Q: What does EAM (force field) give for Ag1 Al3 Ta2 (P63/mmc, no. 194) (remark: doubtful: it relaxed to a cell whose proportions differ from the given one's by over 8%; without LO-TO splitting)?
A: The highest-frequency Γ mode without LO–TO splitting is 415 cm^-1.